{"compound": "amorphous HfO2 with 6.7 OH per nm²", "system": "surface Hf atom (bonded to 6 O, and to N of the adsorbate; 1.4 Å below the adsorbate-free surface's top heavy atom) beside intact adsorbed HfCp(NMe2)3, coverage 0.84 per nm²", "method": "PBEsol ΔSCF on r²SCAN+rVV10 geometries", "remark": "its lab check passed, but had no case like this; one small patch, and a learned potential made the glass; at best metastable, as a reacted form is lower; a bond of the surface opens; less sure for a transition metal in a compound", "Hf 4f7/2 CLS relative to the substrate component [eV]": 0.43}